Simulation summary

Compound  Symmetry  System  Theory  Remark  Result
WCa3N3(0001) surface  P63/m, No. 176  12.5 Å film  HSE06 hybrid DFT  doubtful: it includes the strain energy of another functional's geometry  E_surf 0.54 J/m²
Ni10PdCo  Imm2, No. 44  neutral Pd-on-Ni antisite defect (site 6 of 7), 36-atom cell  DFT (PBEsol)  -  near-Fermi-level density of states (DOS, window half-width ≈ 0.4 eV) 1.503 states/eV per atom; near-EF spin polarization -68.44 %; total magnetic moment per cell 25.03 μB; maximum spin magnetic moment on a single atom 1.810 μB
FeCoPd2Ni5  Cm  -  HSE06 hybrid DFT  -  magnetic moment per atom 1.16 Bohr magnetons per atom
SnPdRhHf  F-43m, No. 216  neutral Sn-on-Rh antisite defect, 32-atom cell  HSE06 hybrid DFT  -  near-Fermi-level density of states (DOS, window half-width ≈ 0.4 eV) 0.354 states/eV per atom
Pd3Mo2  -  (001) thin film, about 10 Å thick ({100} on the underlying cubic axes), with Pt for the outermost Pd  r2SCAN meta-GGA  -  E_vac − EF 4.60 eV
ordered In0.75Ga0.25Se0.75S0.25  Pm, No. 6  -  rVV10  -  ΔHf -0.52 eV/atom
WPO5  C2/c, No. 15  N dopant on an O site (site 3 of 3), 1 in 20  r2SCAN meta-GGA  -  a-axis lattice constant 7.104 angstrom; b-axis lattice constant 7.817 angstrom; lattice parameter c 7.265 angstrom; mean shortest interatomic distance from the doping site 1.588 angstrom; change in cell volume per atom -0.592 %
Ag5La  F-43m, No. 216  neutral La-on-Ag antisite defect (16-fold site), 24-atom cell  DFT (PBEsol)  -  near-Fermi-level density of states (DOS, window half-width ≈ 0.4 eV) 0.577 states/eV per atom
CaRhNiSi2  I-4m2  neutral Rh-on-Si antisite, 25-atom cell, from the pure elements  r2SCAN meta-GGA  -  defect formation enthalpy ΔHf 1.39 eV
Bi6LaCa  P4/mmm, No. 123  neutral vacancy on the Bi sublattice (next to 8 Bi, 2 Ca and 2 La), 32-atom cell  r2SCAN+D3(BJ)  doubtful  near-Fermi-level density of states (DOS, window half-width ≈ 0.4 eV) 0.552 states/eV per atom
ScZrCoSi2  C2/m  (010) surface, 7.7 Å film  r2SCAN meta-GGA  -  near-Fermi-level density of states (DOS, window half-width ≈ 0.2 eV) 0.787 states/eV per atom
Ga3Pd2Ca  P6/mmm, No. 191  -  HSE03  -  near-Fermi-level density of states (DOS, window half-width ≈ 0.4 eV) 0.366 states/eV per atom
Sb6SSe3Te5  P1  neutral Se vacancy (site 2 of 3), 30-atom cell  r2SCAN+D3(BJ)  -  computed largest spacing between adjacent energy levels near the Fermi level 0.414 eV; computed E_LUMO − E_HOMO 0.414 eV
Ru3Sc3Ge2Si(10-10) surface  P-62m, No. 189  12.0 Å film  r2SCAN meta-GGA  -  near-Fermi-level density of states (DOS, window half-width ≈ 0.2 eV) 0.450 states/eV per atom
In4NAs3  P-4m2, No. 115  neutral vacancy on the In sublattice (next to 4 As), 32-atom cell, from the pure elements  r2SCAN meta-GGA  doubtful  defect formation enthalpy ΔHf 3.35 eV
Sn2HfSc3C2  P3m1, No. 156  neutral Sc-on-Hf antisite defect, 32-atom cell, from the pure elements  HSE06 hybrid DFT  doubtful: it includes the strain energy of another functional's geometry  defect formation enthalpy ΔHf 0.09 eV